Calculations on β-Si<sub>3</sub>N<sub>4</sub>(10-10) with 4.5 NH<sub>2</sub> and 4.5 NH per nm², after replacing 3.0 NH<sub>2</sub> per nm² by Br (1.32 nm² slab cell) with r²SCAN+rVV10 yield a shift of the vacuum level from the unmodified surface (against the potential deep in the slab) of 1.14 eV. Calculations on the surface obtained from hydroxylated MgO(111) (13.1 bridging OH per nm²) by 9.8 OH-to-Cl substitutions per nm² (0.92 nm² slab cell) with rev-vdW-DF2//r²SCAN+rVV10 (remark: a rebuilt layer, which a real surface needn't reach) yield a shift of the vacuum level from the unmodified surface (against the potential deep in the slab) of 3.23 eV. With HSE06//r²SCAN+rVV10, we obtain for O/H:Ge(100)-(2×1) (one H on every dimer atom, 12.5 O nm⁻²) (1.28 nm² slab cell) (remark: a rebuilt layer, which a real surface needn't reach; r2SCAN+rVV10 missed its lab check on level shifts) a shift of the vacuum level from the unmodified surface (against the potential deep in the slab) of 1.75 eV. With RPBE//r²SCAN+rVV10, we obtain for diamond(111), with one H on each top C atom, after adsorbing 1.1 HF per nm² (0.88 nm² slab cell) (remark: a rebuilt layer, which a real surface needn't reach; r2SCAN+rVV10 missed its lab check on level shifts; this coverage is unstable against its neighbours, or a lower structure was missed) a shift of the vacuum level from the unmodified surface (against the potential deep in the slab) of 0.39 eV.